Calculated properties

Crystal & System & Method & Remark & Result \\
\hline
α-cristobalite SiO2(101) with a single-silanol surface concentration of 4.9 × 10¹⁴ cm⁻² & reaction O-Ta(NMe2)4* + N2H4 → O-Ta(NMe2)3(NHNH2)* + HNMe2 (co-reactant's ligand exchange; following O-H* + Ta(NMe2)5 → O-Ta(NMe2)4* + HNMe2; the grafted Ta is bonded to one O of the surface), simulation box cross-sectional area: 1.63 nm2 & HSE06-D3(BJ)//r²SCAN+rVV10 with a ωB97M-V cluster correction & not checked against measurements & adsorption energy before reaction (negative if bound) -0.74 eV; reaction energy (from the separated reactants to the separated products) -0.24 eV; reaction energy (from the separated reactants to the adsorbed products, before desorption) -1.24 eV; desorption energy of the gaseous product 1.00 eV \\
bare Si(111)-(2×2) surface with adatoms & reaction In(CH3)3(g) → In(CH3)2* + CH3* (dissociative adsorption; In(CH3)2 goes to the Si rest atom and CH3 to the Si adatom) at an adatom and the nearest rest atom (bare Si and bare Si), slab model with a 1.54 nm² lateral cell & r²SCAN+rVV10 & not checked against measurements & adsorption energy before reaction (negative if bound) -1.17 eV; reaction energy (from the separated reactants to the product) -2.87 eV \\
otherwise H-terminated Ge(001)-(2×1) & reaction AsCl3(g) → AsCl2* + Cl* (dissociative adsorption) at the two atoms of one dimer (bare Ge and bare Ge), slab model with a 2.56 nm² lateral cell & HSE06-D3(BJ)//r²SCAN+rVV10 with a ωB97M-V cluster correction & not checked against measurements & adsorption energy before reaction (negative if bound) -0.61 eV; reaction energy (from the separated reactants to the product) -2.68 eV \\